Simulation summary

DFT (PBEsol) run on ordered In0.75Ga0.25As (space group R3m, #160), mercury atom occupying an indium lattice site (site 3 of 3), 1/12 substitution (remark: doubtful: a missing or small moment may come from starting with too little spin, or none) finished: net spin magnetization integrated over the cell = 0.000 μB, maximum local spin moment = 0.000 μB
WC run on LiAlO2 (space group P41212), Sn substituting for Al, 1 in 8 finished: net spin magnetization integrated over the cell = 0.926 μB, maximum local spin moment = 0.258 μB
r2SCAN meta-GGA run on rock-salt ScN (space group Fm-3m), C substituting for N, 1 in 16 (remark: doubtful: the moment doesn't fit the electron count, so bands are partly filled on this k-mesh) finished: net spin magnetization integrated over the cell = 0.776 μB, maximum local spin moment = 0.160 μB
DFT (PBEsol) run on AlTaO4 (space group Cmmm), W substituting for Ta, 1 in 4 finished: net spin magnetization integrated over the cell = 0.999 μB
DFT-LDA run on AlSc5N6 (space group C2/m, #12), manganese atom occupying a scandium lattice site (site 1 of 3), 1/15 substitution (remark: doubtful: the moment doesn't fit the electron count, so bands are partly filled on this k-mesh) finished: net spin magnetization integrated over the cell = 2.32 μB, maximum local spin moment = 2.203 μB
PBE+D3(BJ) run on SnHfS4 (space group P-3m1, #164), arsenic atom occupying a sulfur lattice site (next to 3 Hf), 1/16 substitution (remark: doubtful) finished: net spin magnetization integrated over the cell = 0.444 μB, maximum local spin moment = 0.074 μB
DFT (PBEsol) run on NbYO4 (space group P2/c, #13), neutral yttrium vacancy, periodic cell with 24 atoms finished: net spin magnetization integrated over the cell = 3 μB, maximum local spin moment = 0.443 μB
DFT (PBEsol) run on enargite-type Cu3PS4, neutral interstitial hydrogen, periodic cell with 32 atoms (remark: doubtful) finished: net spin magnetization integrated over the cell = 0.406 μB, maximum local spin moment = 0.056 μB